Simulation summary

At the r²SCAN with HSE06 band edges level, Mg replacing Sc in strontium scandium gallium sulfide (Sr2ScGaS5) [Cmc2_1] shows a transition level above valence band (+1/0) of 0.50 eV, a transition level below conduction band (+1/0) of 2.43 eV, a transition level above valence band (0/-1) of 0.65 eV and a transition level below conduction band (0/-1) of 2.28 eV.
According to r²SCAN+rVV10 with HSE06 band edges, I replacing Te in hexagonal zinc telluride [P6_3mc] (in the growth regime where the defect forms most readily) has a formation energy with Fermi level at valence band top (charge +1) of -0.35 eV, a formation energy with Fermi level at valence band top (charge 0) of 1.92 eV and a formation energy with Fermi level at valence band top (charge -1) of 3.84 eV.
At the r²SCAN+rVV10 level, the (001) surface of AuRuTe4 [P2/m] (ending in Te over Au and, on the other side, ending in Te over Ru) shows a mean surface energy of 0.75 J/m² and a mean tensile surface stress averaged over directions of 0.3 N/m.
At the r²SCAN+U level, the (10-1) surface of yttrium iron chromium oxide (Y2FeCrO6) [P2_1/c] (2 O termination above O) shows a surface energy of 1.64 J/m².
According to HSE06 hybrid DFT, a pair made of S replacing O and F replacing O in m-hafnium(IV) oxide (remark: a level of F_O–S_O may be missing; shallow levels aren't counted) has a lowest stable charge of -1 e.
According to r2SCAN meta-GGA, the (11-1) surface of titanium niobium oxide (Ti5NbO12) [C2/m] (3 O termination above 3 Ti and, on the other side, 3 O termination above Ti2Nb) has a mean surface energy of 0.96 J/m² and a mean tensile surface stress averaged over directions of 0.3 N/m.
At the HSE06 hybrid DFT level, a random alloy of Ba5Nb1.5Ta2.5O15 [P-3m1] shows a calculated band gap of 4.27 eV.
According to r2SCAN meta-GGA, a dilute Ba solute in MgZr5N6 [C2/m] (remark: it replaces Mg; with a chemical potential of -1.76 eV for the replaced atom) has a heat of solution from its element of 2.59 eV.
At the r²SCAN with HSE06 band edges level, a H interstitial defect in Ca2TiSnSi2O10 [P-1] (remark: further charges may be stable) shows an emission width at 300 K (hole capture at charge 0) of 0.72 eV.
According to r2SCAN meta-GGA, the (211) surface of lanthanum copper oxide (LaCu7O12) [Im-3] (O termination above LaCu3) has a work function of 4.59 eV.
According to r²SCAN+rVV10 with HSE06 band edges, a Dy self-interstitial in rubidium dysprosium sulfide (RbDyS2) [R-3m] (remark: 4f levels left out) has a transition level above valence band (+3/+2) of 2.26 eV, a transition level below conduction band (+3/+2) of 0.94 eV, a transition level above valence band (+2/+1) of 2.75 eV, a transition level below conduction band (+2/+1) of 0.44 eV, a transition level above valence band (+1/0) of 2.77 eV and a transition level below conduction band (+1/0) of 0.43 eV.
According to r2SCAN meta-GGA, the (111) surface of LaFe4Sb12 [Im-3] (ending in 4 Fe over 3 Sb) has a work function of 4.34 eV.
At the HSE06 hybrid DFT level, a pair made of N replacing P and N replacing P in zinc blende gallium monophosphide (remark: at or just beyond a band edge in HSE06) shows a transition level above valence band (-1/-2) of 2.23 eV and a transition level below conduction band (-1/-2) of 0.01 eV.
At the r2SCAN meta-GGA level, the Sc5Ge2Te2(001) surface [Cmce] (2 Sc termination above Ge) shows an outer atoms move out from slab middle (Sc) of -0.18 Å.
At the HSE06 hybrid DFT level, a pair made of Hf replacing Al and C replacing Al in alpha-aluminum(III) oxide (remark: C_Al–Hf_Al(-4) can rearrange into a lower defect; C_Al–Hf_Al(-4) has rearranged away from the named sites; the host may rearrange around C_Al–Hf_Al(-4); C_Al–Hf_Al(-4) may not be converged; the host may rearrange around C_Al(-3)) shows a binding energy (positive if they attract) (C_Al(-3) + Hf_Al(-1) → C_Al–Hf_Al(-4)) of 4.06 eV.
At the r²SCAN with HSE06 band edges level, F replacing O in GaVO4 (gallium orthovanadate) [Cmcm] (crystallographic site 8f, atomic coordinates (0, 0.24, 0.03)) (remark: further charges may be stable) shows an emission width at 300 K (hole capture at charge 0) of 0.71 eV.